compound & symmetry & theory & remark & ΔH$_{mix}$ relative to Sr$_3$CaO$_4$ (Pm$\bar{3}$m) and Sr$_3$CaS$_4$ (Pm$\bar{3}$m) [meV/atom] \\
\hline
CaO$_3$SSr$_3$ & Pm$\bar{3}$m, #221 & PBEsol & doubtful: the cell and its end members may not have kept one structure & 266.1 \\